Q: What does MACE-MPA-0 (machine-learned potential) give for HfTiS₄ (Imma) (remark: doubtful: the cell and its end members may not have kept one structure)?
A: The energy relative to the composition-weighted average of TiS₂ and HfS₂ in their Fd3̄m forms is 4.934 meV atom⁻¹.